DFT results

Task: estimate the r²SCAN+D3(BJ) result for ordered W₀.₇₅Mo₀.₂₅STe in No. 6.
Answer: lattice parameter a 5.907 Å, unit-cell edge length b 3.338 Å, lattice parameter c 13.55 Å, density ρ 7.997 g/cm^3, ⟨dNN⟩ 2.545 Å and angle between the a and c axes of the conventional cell 91.49 °

Q: What does DFT (r2SCAN) give for an ultrathin sheet of ordered Hf₀.₅Zr₀.₅SnSe₄?
A: The electron effective mass is 0.60 m_0.

Q: What does DFT (PBE) give for TaVB₂ (tantalum vanadium boride) in No. 166?
A: The density ρ is 9.544 g/cm^3, the ⟨dNN⟩ is 2.200 Å, the lattice parameter a is 3.162 Å, the lattice parameter c is 15.28 Å and the mean B-site bond distance (CN = 6) is 2.227 Å.

Task: estimate the HSE06@PBE result for SrSnS₃ (strontium tin sulfide) in No. 160 (1.5 GPa).
Answer: calculated minimum direct band gap 1.126 eV

Task: estimate the DFT (PBE) result for WCrO4 in Immm (+1.5% shear strain between [001] and [010]).
Answer: density of states N(E) averaged over approximately EF ± 0.4 eV 0.193 states/eV per atom, maximum site-projected spin moment 2.672 Bohr magnetons, E_strain 20.11 meV per atom and shear stress τ 1.540 GPa

Task: estimate the DFT-LDA result for ordered Sn₀.₅Si₁.₅GeC in No. 156 (ε_biax = +2% in the (0001) plane, all other strains zero).
Answer: calculated electronic band gap 0.00 eV

Q: What does DFT (PBEsol) give for AgZn intermetallic in No. 221 (at the lattice parameters of MnZn) (remark: without LO-TO splitting)?
A: The highest Γ-point phonon frequency is 240 cm^-1.

Q: What does hybrid DFT (HSE06) give for MnNiCl₂I₂ in No. 8?
A: The net magnetic moment μ is 1.17 Bohr magnetons per atom.

Q: What does PET-OMat-S (machine-learned potential) give for ordered Ba₀.₅Sr₀.₅TiO₃ in No. 107 (ε_biax = -2% in the (100) plane)?
A: The volume per atom is 12.6 Å^3/atom.

Q: What does DFT (PBEsol) give for IrNi₇Si₈ (iridium nickel silicide) in No. 8 (4 GPa)?
A: The volume per atom is 12.0 Å^3/atom.

Task: estimate the MACE-MPA-0 (machine-learned potential) result for ZrWN2 in P4/mmm.
Answer: formation energy per atom -0.84 eV/atom

Q: What does GFN1-xTB (tight binding) give for SbB₇N₈ in No. 38?
A: The volume per atom is 10.5 Å^3/atom.